formula & space group & case & method & result \\
\hline
MgCd$_{2}$SnO$_{4}$ & Amm2 & uniaxial strain ∥ [010]: +1% & r²SCAN+D3(BJ) & maximum first-shell bond length around magnesium 2.036 Å; strain averaged over the two transverse directions -0.279 % \\
Mg$_{4}$CdO$_{5}$ & Immm & external pressure of 2 GPa & DFT-PBEsol & maximum first-shell bond length around magnesium 2.203 Å; dilatation ΔV/V -1.247 % \\
Mg$_{3}$Zn$_{2}$CdO$_{6}$ & Pm & uniaxial strain ∥ [010]: -1.6% & DFT-r2SCAN & maximum first-shell bond length around magnesium 2.001 Å; strain averaged over the two transverse directions 0.553 % \\
Mg$_{6}$Zn$_{2}$Te$_{7}$Se & Imm2 & (001) biaxial strain, ε = -0.75% & DFT-PBEsol & maximum first-shell bond length around magnesium 3.094 Å; relative change in the (001) interplanar spacing 0.538 % \\
Mg$_{3}$Cd$_{3}$Zn$_{2}$O$_{8}$ & Pmm2 & (001) biaxial strain, ε = +3% & DFT-r2SCAN & maximum first-shell bond length around magnesium 2.402 Å; relative change in the (001) interplanar spacing -2.168 % \\
Mg$_{5}$ZnO$_{6}$ & C2/m & (001) biaxial strain, ε = -1% & DFT-PBE & maximum first-shell bond length around magnesium 2.127 Å; relative change in the (001) interplanar spacing 0.486 % \\
Mg$_{3}$MnO$_{4}$ & C2/m & uniaxial strain ∥ [001]: +0.75% & DFT-PBEsol & maximum first-shell bond length around magnesium 2.144 Å; strain averaged over the two transverse directions -0.171 % \\
MgZnSi2O6 & Cm & +1% biaxial strain in the (100) plane & DFT-PBEsol & maximum first-shell bond length around magnesium 2.248 Å; relative change in the (100) interplanar spacing -1.379 % \\
MgCoAu & Amm2 & external pressure of 5 GPa & DFT-PBE & maximum first-shell bond length around magnesium 3.055 Å; dilatation ΔV/V -4.680 % \\
Mg$_{3}$ZnO$_{4}$ & C2/m & (001) biaxial strain, ε = +0.5% & DFT-PBE & maximum first-shell bond length around magnesium 2.143 Å; relative change in the (001) interplanar spacing -0.335 % \\
MgCoO$_{2}$ & Pmmm & (100) biaxial strain, ε = -2% & DFT (LDA) & maximum first-shell bond length around magnesium 2.054 Å; relative change in the (100) interplanar spacing 1.667 % \\
MgZn$_{3}$O$_{4}$ & Pmm2 & external pressure of 5 GPa & DFT-PBEsol & maximum first-shell bond length around magnesium 1.946 Å; dilatation ΔV/V -3.305 % \\
Mg$_{3}$GeO$_{4}$ & Cm & external pressure of 6 GPa & rev-vdW-DF2 & maximum first-shell bond length around magnesium 2.208 Å; dilatation ΔV/V -5.411 % \\
MgCdF$_{4}$ & Cmmm & - & DFT-PBEsol & maximum first-shell bond length around magnesium 2.051 Å \\
HT-clinoenstatite MgSiO$_{3}$ & - & uniaxial strain ∥ [010]: +1% & DFT-PBEsol & maximum first-shell bond length around magnesium 2.306 Å; strain averaged over the two transverse directions -0.262 % \\
Mg$_{2}$SiGeN$_{4}$ & Pc & (010) biaxial strain, ε = -0.75% & DFT-PBEsol & maximum first-shell bond length around magnesium 2.103 Å; relative change in the (010) interplanar spacing 0.562 % \\
MgZn$_{7}$O$_{8}$ & Cm & uniaxial strain ∥ [100]: +2% & DFT-PBEsol & maximum first-shell bond length around magnesium 1.985 Å; strain averaged over the two transverse directions -0.684 % \\
Mg$_{2}$ZnCl$_{6}$ & C2/m & (100) biaxial strain, ε = +2% & PBE+D3(BJ) & maximum first-shell bond length around magnesium 2.516 Å; relative change in the (100) interplanar spacing -1.091 % \\
NaMgBO$_{3}$ & C2/c & uniaxial strain ∥ [100]: -1% & DFT-PBE & maximum first-shell bond length around magnesium 2.138 Å; strain averaged over the two transverse directions 0.149 % \\
MgCd2STe2 & Imm2 & +1% biaxial strain in the (100) plane & DFT-PBE & maximum first-shell bond length around magnesium 2.812 Å; relative change in the (100) interplanar spacing -0.841 % \\
MgCu$_{2}$SiSe$_{4}$ & Pmn2$_{1}$ & uniaxial strain ∥ [100]: -4.5% & DFT-r2SCAN & maximum first-shell bond length around magnesium 2.577 Å; strain averaged over the two transverse directions 1.468 % \\
MgCdZnO$_{3}$ & P2$_{1}$ & (001) biaxial strain, ε = +1.5% & DFT-r2SCAN & maximum first-shell bond length around magnesium 1.994 Å; relative change in the (001) interplanar spacing -2.883 % \\